Calculations on As2Mg6Mn (P-62m) (+1.5% [0001] uniaxial strain) with hybrid DFT (HSE06) yield a magnetic moment of 0.47 Bohr magnetons per atom.
With DFT (PBEsol), we obtain for Li2Te3U (C2/m) a magnetic moment of 0.33 Bohr magnetons per atom.
With PBEsol+SOC, we obtain for FeMnWZn (F-43m) (same cell size and shape as WMnFeAl) a magnetic moment of 0.21 Bohr magnetons per atom.
With DFT (PBEsol), we obtain for CmSe2 (Fm-3m) a magnetic moment of 2.02 Bohr magnetons per atom.
Calculations on Ag5AlNiRu (Pmm2) with DFT (LDA) yield a magnetic moment of 0.07 Bohr magnetons per atom.
Calculations on PtS8Sn2V (P2/m) (-3.6% [100] uniaxial strain) with r2SCAN+SOC yield a magnetic moment of 0.08 Bohr magnetons per atom.
Calculations on Cr2S8Sr3 (R-3m) with HLE17 yield a magnetic moment of 0.15 Bohr magnetons per atom.
Calculations on Ag2Co2CuIr (C2/m) with DFT (LDA) yield a magnetic moment of 0.67 Bohr magnetons per atom.
With DFT (r2SCAN), we obtain for F3KMn (I4/mcm) (uniaxial [001] strain of +3%, laterally clamped) (remark: not the ground state) a magnetic moment of 1.00 Bohr magnetons per atom.
With hybrid DFT (HSE06), we obtain for C5CrSn4 (P3m1) a magnetic moment of 0.20 Bohr magnetons per atom.
Calculations on SrCa2CuSi2O8 (P-3m1) with MVS yield a magnetic moment of 0.07 Bohr magnetons per atom.
Calculations on Cu3Ni2 (Immm) (under biaxial strain of -1% in the (100) plane) with SCAN+rVV10 yield a magnetic moment of 0.17 Bohr magnetons per atom.
Calculations on CoCrPt6 (P4mm) (under biaxial strain of +1% in the (001) plane) with DFT (PBEsol) yield a magnetic moment of 0.00 Bohr magnetons per atom.
With v2-sregTM, we obtain for Fe5Si (P-3m1) (under biaxial strain of -0.5% in the (0001) plane) a magnetic moment of 1.60 Bohr magnetons per atom.
With hybrid DFT (HSE06), we obtain for FeLaPtScZn4 (Amm2) a magnetic moment of 0.34 Bohr magnetons per atom.
Calculations on Co3Hf2Mn (R-3m) (under biaxial strain of -0.5% in the (0001) plane) with hybrid DFT (HSE06) yield a magnetic moment of 0.97 Bohr magnetons per atom.
With SCAN+rVV10, we obtain for O8ScTa2V (P2) (under biaxial strain of +1.5% in the (001) plane) a magnetic moment of 0.17 Bohr magnetons per atom.
Calculations on SiTaV (P-62m) with DFT (LDA) yield a magnetic moment of 0.00 Bohr magnetons per atom.
Calculations on Mn2CoZn (F-43m) with DFT (PBEsol) (remark: not the ground state) yield a magnetic moment of 1.69 Bohr magnetons per atom.
Calculations on AsLiMn (P4/nmm) (under biaxial strain of +1% in the (100) plane) with rSCAN yield a magnetic moment of 0.00 Bohr magnetons per atom.
Calculations on Co2NiCu2 (C2/m) with optPBE-vdW yield a magnetic moment of 0.72 Bohr magnetons per atom.
With DFT (r2SCAN), we obtain for Co4Ga3V (Cmcm) a magnetic moment of 0.26 Bohr magnetons per atom.
With PBEsol+SOC, we obtain for CaLaFe4Ge4 (P4/mmm) a magnetic moment of 0.88 Bohr magnetons per atom.
With DFT (PBEsol), we obtain for CoNi2Pt12 (I4/m) a magnetic moment of 0.38 Bohr magnetons per atom.